First-principles data

DFT-PBE gives Nd5Fe6Bi18 (space group #216) a lattice constant a of 14.65 Å.
DFT (r2SCAN) predicts that a nanosheet of SnSb2Se2Te2 (remark: doubtful) has an EA of 4.3 eV.